Zn0.375Cd0.625Se/Zn0.5625Cd0.4375Se on InP(001); HSE06 + spin-orbit coupling; conduction-band offset (Zn0.5625Cd0.4375Se minus Zn0.375Cd0.625Se) 0.157 eV; valence-band offset (Zn0.375Cd0.625Se minus Zn0.5625Cd0.4375Se) 0.00136 eV; theoretical energy gap of Zn0.375Cd0.625Se 1.62 eV; theoretical energy gap of Zn0.5625Cd0.4375Se 1.78 eV
cubic Pd(111) on an orthorhombic CuSbS2(001) substrate; r2SCAN+rVV10 (remark: this method failed a lab check: work of separation); interface separation energy 2.02 J m⁻²
LaOCl/PtTe2 van der Waals heterostructure; r2SCAN+rVV10; E_b 11.6 meV/Å^2; separation between the two sheets 3.54 Å; interface dipole Δ -0.110 eV
P42/mnm TaO2(100) on I-42d CuGaSe2(103); r2SCAN+rVV10 with HSE06 band edges (remark: this method failed a lab check: a barrier's change between two metals on one substrate); electron injection barrier 0.591 eV; hole injection barrier 0.773 eV
Pd on InP(110); r2SCAN with HSE06 band edges (remark: this method failed a lab check: a barrier's change between two contacts on one III–V crystal; this method failed a lab check: a barrier's change between two nitrides or other such compounds on Si or Ge); electron injection barrier 0.398 eV; hole injection barrier 0.938 eV; vs experiment: Pd on InP: Schottky barrier for electrons = 0.41 eV (300 K, n-type, highest reported value), Schottky barrier for holes = 0.82 eV ((100) face, 300 K, p-type, chemically etched surface, I-V)
ZrCuSiP (space group P4/nmm); DFT-r2SCAN; K_0 146 GPa
Pr3NiTe (space group P21/m); DFT-r2SCAN; E_f -0.76 eV/atom
ZnGaPS (space group R3m); DFT-HSE06; HSE06 Fermi surface complexity factor for electrons 3.2; HSE06 electron effective mass along the lightest direction 0.27 m₀; largest principal electron effective mass (HSE06) 0.46 m₀; HSE06 minimum direct CB1–CB2 splitting near the CBM 0.21 eV; assured Fermi surface complexity factor for electrons from HSE06 3.2; assured electron density-of-states effective mass (HSE06) 0.81 m₀
tetragonal ZnSnSb2(101) with a monoclinic V2O5(001) overlayer; r2SCAN+rVV10 with HSE06 band edges; valence-band offset (V2O5 minus ZnSnSb2) -2.71 eV; conduction-band offset (V2O5 minus ZnSnSb2) -0.235 eV
cubic Ag(111) on an orthorhombic Ge2ON2(100) substrate; r2SCAN+rVV10; minimum interfacial distance 2.20 Å; interface dipole Δ -4.08 eV
Ni2Si on top of InAlAs2(001); r2SCAN with HSE06 band edges (remark: this method failed a lab check: a barrier's change between two contacts on one III–V crystal; this method failed a lab check: a barrier's change between two nitrides or other such compounds on Si or Ge); electron injection barrier 0.642 eV; hole injection barrier 0.719 eV
cubic Si(100) with a monoclinic Ca3WO6(010) overlayer, lattice match 4; r2SCAN+rVV10 with HSE06 band edges; valence-band offset (Ca3WO6 minus Si) -4.05 eV; conduction-band offset (Ca3WO6 minus Si) -0.542 eV
Im-3m Na(110) on I-42d AgAlSe2(101); r2SCAN+rVV10 (remark: this method failed a lab check: work of separation); interface separation energy 0.979 J m⁻²
cubic PtIn2(110) on an orthorhombic GeF2(011) substrate; r2SCAN+rVV10 (remark: this method failed a lab check: work of separation); interface separation energy 0.389 J m⁻²
cubic Na(110) on an orthorhombic CaAg(010) substrate; r2SCAN+rVV10; interface separation energy 0.628 J m⁻²; minimum interfacial distance 3.28 Å; contact potential difference V_CPD 0.148 eV
cubic Ag(100) on a hexagonal LiO(10-12) substrate, lattice match 2; r2SCAN+rVV10 (remark: this method failed a lab check: work of separation); interface separation energy 1.58 J m⁻²